Calculated properties

Q: What does mBEEF give for Ge$_2$NpPd$_2$(100) in I4/mmm (4.1 Å film)?
A: The net magnetic moment is 0.8 μB per atom.

Q: What does HSE06 give for CrIr$_3$(111) in Pm$\bar{3}$m (6.5 Å film) (remark: doubtful)?
A: The net magnetic moment is 0.5 μB per atom.

Q: What does PBEsol give for CoP$_2$U(100) in P4/nmm (3.7 Å film)?
A: The net magnetic moment is 0.4 μB per atom.

Task: estimate the PBEsol+SOC result for the (11-20) surface of GdGa2 in P6/mmm (4.2 Å film).
Answer: net magnetic moment 2.4 μB per atom

Q: What does r2SCAN+rVV10 give for the (001) surface of Co5Ni2 in C2/m (5.4 Å film)?
A: The net magnetic moment is 1.6 μB per atom.

Task: estimate the HSE12 result for a (010) film of RbCo3O6 (about 13 Å thick (on the ordered crystal's own axes)).
Answer: net magnetic moment 0.3 μB per atom

Q: What does rVV10 give for the (001) surface of UBi2 in P4/nmm (8.8 Å film) (remark: not the ground state)?
A: The net magnetic moment is 0.7 μB per atom.

Q: What does HSEsol give for CuMnRbSTe in C222$_1$ (remark: not the ground state)?
A: The net magnetic moment is 1.0 μB per atom.

Task: estimate the PBEsol result for AlCoRu(001) in Cmcm (10.6 Å film).
Answer: net magnetic moment 0.7 μB per atom

Task: estimate the PBEsol result for MnPt2Zn8 in Immm (remark: not the ground state).
Answer: net magnetic moment 0.2 μB per atom

Q: What does r²SCAN give for EuGeLi$_2$S$_4$(100) in I$\bar{4}$2m (13.0 Å film)?
A: The net magnetic moment is 0.9 μB per atom.

Q: What does PBEsol give for MgNi$_5$(100) in Cmmm (10.7 Å film)?
A: The net magnetic moment is 0.4 μB per atom.